Computed values

1. Hg2PoTe [P4/mmm]: RPA@r2SCAN ΔE_mix vs. Fm-3m HgPo and Fm-3m HgTe 20.93 meV/atom